Ba2TiSnO6 in P4/mmm, No. 123, +2.4% biaxial strain in the (001) plane by r²SCAN → strain energy Es 14.63 meV per atom, avg. in-plane stress (+ = tension) 7.180 GPa
Ba2YTaO6 in P4/mmm, No. 123, +2% uniaxial strain along [110], other dimensions held by CHGNet 0.3.0 (machine-learned potential) → strain energy Es 4.305 meV per atom, applied uniaxial stress (σ > 0 for tension) 4.195 GPa
GeSi3O8 in Immm, No. 71, +2.25% biaxial strain in the (001) plane, other dimensions held by RPBE+D3 → strain energy Es 18.42 meV per atom, avg. in-plane stress (+ = tension) 15.86 GPa
zinc-blende SiC, +2.4% uniaxial strain along [110] by non-SCC DFTB (tight binding) → strain energy Es 7.598 meV per atom, applied uniaxial stress (σ > 0 for tension) 9.184 GPa
Ga6Te3Se2S, atomically thin sheet, +6% uniaxial strain along a shortest lattice vector, other dimensions held by PET-MAD-S 1.6 (machine-learned potential) → strain energy Es 22.19 meV per atom, 2D uniaxial stress σ (positive in tension) 3.393 N/m
Rb2Pd3Te4 in Fddd, No. 70, +3% uniaxial strain along [100], other dimensions held by MACE-MPA-0 (machine-learned potential) → strain energy Es 2.586 meV per atom, applied uniaxial stress (σ > 0 for tension) 0.868 GPa
SiGe in Cm, No. 8, -1.5% uniaxial strain along [100] by PBEsol → strain energy Es 2.093 meV per atom, applied uniaxial stress (σ > 0 for tension) -2.035 GPa
HfNi2Si2 in I4/mmm, No. 139, +1% biaxial strain in the (100) plane by PET-MAD-S 1.6 (machine-learned potential) → strain energy Es 2.280 meV per atom, avg. in-plane stress (+ = tension) 2.631 GPa
CaAgAs in P-62m, No. 189, +0.8% biaxial strain in the (0001) plane by PBE+D3(BJ) → strain energy Es 1.088 meV per atom, avg. in-plane stress (+ = tension) 1.015 GPa
Ge3Si3N8 in Pm, No. 6, -0.5% uniaxial strain along [100] by PBE → strain energy Es 0.245 meV per atom, applied uniaxial stress (σ > 0 for tension) -1.230 GPa
HfTiGe2Si2 in F222, No. 22, -2% uniaxial strain along [100] by PET-OMat-S (machine-learned potential) → strain energy Es 4.830 meV per atom, applied uniaxial stress (σ > 0 for tension) -4.909 GPa
HfTa2NbO8 in Imm2, No. 44, -2% uniaxial strain along [010] by MACE-MPA-0 (machine-learned potential) → strain energy Es 4.390 meV per atom, applied uniaxial stress (σ > 0 for tension) -5.481 GPa
Mo2SeTe3, atomically thin sheet, +0.5% uniaxial strain in its plane, at right angles to a shortest lattice vector by PET-OMAD-S (machine-learned potential) → strain energy Es 0.237 meV per atom, 2D uniaxial stress σ (positive in tension) 0.444 N/m
wurtzite CdS in P63mc, +2% uniaxial strain along [11-20], other dimensions held by PBEsol → strain energy Es 2.141 meV per atom, applied uniaxial stress (σ > 0 for tension) 1.686 GPa
VPO5 in C2/m, No. 12, +4.5% shear strain between [010] and [100] by PET-OMAD-S (machine-learned potential) → strain energy Es 0.497 meV per atom, shear stress τ 0.338 GPa
Ba2BiTaO6 in R-3, +1.5% biaxial strain in the (10-10) plane by PBEsol → strain energy Es 1.288 meV per atom, avg. in-plane stress (+ = tension) 1.946 GPa